Crystal & Space group & Functional & Result \\
\hline
Ga4 Ge2 Ru1 Y2 & No. 139 & r²SCAN & Ge NQCC (absolute value) 11.7 MHz; highest Ge NQR frequency 1.95 MHz \\
C$_{25}$H$_{32}$F$_{6}$NO$_{2}$PRu & No. 1 & r²SCAN+rVV10 & Ru NQCC (absolute value) 64.2 MHz; highest Ru NQR frequency 18.3 MHz; principal component of the electric field gradient at the phosphorus site 0.88 ×10²¹ V/m²; electric field gradient asymmetry η at the phosphorus nucleus 0.53 \\
Ba4LuRe2O12 & R-3m & r²SCAN & Re NQCC (absolute value) 100 MHz; highest Re NQR frequency 30.0 MHz \\
Al2 Ba3 La1 O8 & No. 13 & r²SCAN & Al NQCC (absolute value) 1.68 MHz; highest Al NQR frequency 0.475 MHz \\
Ge1 H6 K2 O6 & No. 148 & r²SCAN & Ge NQCC (absolute value) 5.89 MHz; highest Ge NQR frequency 0.981 MHz; principal component of the electric field gradient at the oxygen site 11.6 ×10²¹ V/m²; electric field gradient asymmetry η at the oxygen nucleus 0.90; O NQCC (absolute value) 7.17 MHz; highest O NQR frequency 1.93 MHz \\
Mo1 Sn1 Ti2 & No. 123 & r²SCAN & Mo NQCC (absolute value) 5.12 MHz; highest Mo NQR frequency 1.54 MHz; principal component of the electric field gradient at the tin site -8.53 ×10²¹ V/m²; electric field gradient asymmetry η at the tin nucleus 0.00 \\
Cu3TiCl2F6 & P-1 & r²SCAN+U & Cl NQCC (absolute value) 18.9 MHz; highest Cl NQR frequency 10.7 MHz \\
B2 La2 N2 Ni1 Ru1 & No. 115 & r²SCAN & N NQCC (absolute value) 0.211 MHz; highest N NQR frequency 0.192 MHz \\
F6 Li1 Rb2 Ru1 & No. 225 & r²SCAN & Li NQCC (absolute value) 0.052 MHz; highest Li NQR frequency 0.026 MHz; principal component of the electric field gradient at the ruthenium site -23.4 ×10²¹ V/m²; electric field gradient asymmetry η at the ruthenium nucleus 0.00; Ru NQCC (absolute value) 261 MHz; highest Ru NQR frequency 78.2 MHz \\
Ca2 Cu4 P5 Pd2 & No. 139 & r²SCAN & Cu NQCC (absolute value) 6.16 MHz; highest Cu NQR frequency 3.12 MHz \\
Li2MgHfS4 & I-4m2 & r²SCAN & Hf NQCC (absolute value) 2088 MHz; highest Hf NQR frequency 447 MHz \\
stannite-type Cu$_{2}$ZnGeTe$_{4}$ & - & r²SCAN+rVV10 & Zn NQCC (absolute value) 1.82 MHz; highest Zn NQR frequency 0.545 MHz; principal component of the electric field gradient at the germanium site 0.36 ×10²¹ V/m²; electric field gradient asymmetry η at the germanium nucleus 0.00; Ge NQCC (absolute value) 1.69 MHz; highest Ge NQR frequency 0.281 MHz \\
NdNi2B2C & I4/mmm & r²SCAN & B NQCC (absolute value) 1.18 MHz; highest B NQR frequency 0.588 MHz; principal component of the electric field gradient at the carbon site -2.00 ×10²¹ V/m²; electric field gradient asymmetry η at the carbon nucleus 0.00 \\
Na2MnCr2Se6 & C2/m & r²SCAN & Mn NQCC (absolute value) 9.45 MHz; highest Mn NQR frequency 2.64 MHz; principal component of the electric field gradient at the chromium site 0.98 ×10²¹ V/m²; electric field gradient asymmetry η at the chromium nucleus 0.41; Cr NQCC (absolute value) 3.54 MHz; highest Cr NQR frequency 1.82 MHz \\
Cu2MnSnSe3S & Cm & r²SCAN & Mn NQCC (absolute value) 12.1 MHz; highest Mn NQR frequency 3.60 MHz; principal component of the electric field gradient at the tin site 1.83 ×10²¹ V/m²; electric field gradient asymmetry η at the tin nucleus 0.18; principal component of the electric field gradient at the sulfur site 10.5 ×10²¹ V/m²; electric field gradient asymmetry η at the sulfur nucleus 0.06 \\
Pb1 Rb2 S1 Se1 & No. 11 & r²SCAN+rVV10 & S NQCC (absolute value) 17.4 MHz; highest S NQR frequency 8.75 MHz \\
La1 Mo1 O1 P1 & No. 129 & r²SCAN & Mo NQCC (absolute value) 0.547 MHz; highest Mo NQR frequency 0.164 MHz; principal component of the electric field gradient at the phosphorus site -2.95 ×10²¹ V/m²; electric field gradient asymmetry η at the phosphorus nucleus 0.00; principal component of the electric field gradient at the oxygen site 1.22 ×10²¹ V/m²; electric field gradient asymmetry η at the oxygen nucleus 0.00 \\
K2LiU2S6 & C2/m & r²SCAN+rVV10 & Li NQCC (absolute value) 0.044 MHz; highest Li NQR frequency 0.024 MHz \\
F5 Rb2 V1 & No. 123 & r²SCAN+U & V NQCC (absolute value) 8.18 MHz; highest V NQR frequency 1.75 MHz \\
Ca1 Cu1 Ni4 & No. 187 & r²SCAN & Cu NQCC (absolute value) 23.0 MHz; highest Cu NQR frequency 11.5 MHz \\
Br4 K1 Li1 Mn1 & No. 11 & r²SCAN+U+rVV10 & Li NQCC (absolute value) 0.054 MHz; highest Li NQR frequency 0.027 MHz; principal component of the electric field gradient at the manganese site -3.99 ×10²¹ V/m²; electric field gradient asymmetry η at the manganese nucleus 0.36; Mn NQCC (absolute value) 31.8 MHz; highest Mn NQR frequency 9.31 MHz \\
B1 F2 Ga1 O3 Ra1 & No. 176 & r²SCAN & O NQCC (absolute value) 4.63 MHz; highest O NQR frequency 1.39 MHz; principal component of the electric field gradient at the fluorine site 6.33 ×10²¹ V/m²; electric field gradient asymmetry η at the fluorine nucleus 0.00 \\
In1 Sc1 Zn2 & No. 40 & r²SCAN & In NQCC (absolute value) 171 MHz; highest In NQR frequency 26.6 MHz \\
Ag2 As1 Se4 Tl1 & No. 23 & r²SCAN+rVV10 & As NQCC (absolute value) 7.48 MHz; highest As NQR frequency 3.89 MHz; principal component of the electric field gradient at the selenium site 45.8 ×10²¹ V/m²; electric field gradient asymmetry η at the selenium nucleus 0.37 \\
Cr3 Nb1 S8 & No. 166 & r²SCAN & Nb NQCC (absolute value) 35.1 MHz; highest Nb NQR frequency 5.86 MHz \\
ZrIrIn & P-62m & r²SCAN & In NQCC (absolute value) 188 MHz; highest In NQR frequency 31.1 MHz \\
Nb1 S1 & No. 109 & r²SCAN & S NQCC (absolute value) 2.54 MHz; highest S NQR frequency 1.35 MHz \\
Bi2 O2 Se3 Sr2 & No. 12 & r²SCAN & Bi NQCC (absolute value) 355 MHz; highest Bi NQR frequency 59.1 MHz; principal component of the electric field gradient at the oxygen site 8.45 ×10²¹ V/m²; electric field gradient asymmetry η at the oxygen nucleus 0.00; O NQCC (absolute value) 5.23 MHz; highest O NQR frequency 1.57 MHz \\
Au1 In1 Sb2 & No. 10 & r²SCAN+rVV10 & Sb NQCC (absolute value) 100 MHz; highest Sb NQR frequency 27.0 MHz \\
Hf2S & P63/mmc & r²SCAN & S NQCC (absolute value) 3.29 MHz; highest S NQR frequency 1.64 MHz \\
LaMnGeO5 & P-1 & r²SCAN+U & Ge NQCC (absolute value) 18.8 MHz; highest Ge NQR frequency 2.91 MHz \\
H1 In1 O2 & No. 58 & r²SCAN & O NQCC (absolute value) 0.828 MHz; highest O NQR frequency 0.247 MHz; principal component of the electric field gradient at the hydrogen site 0.23 ×10²¹ V/m²; electric field gradient asymmetry η at the hydrogen nucleus 0.57; H NQCC (absolute value) 0.016 MHz; highest H NQR frequency 0.014 MHz \\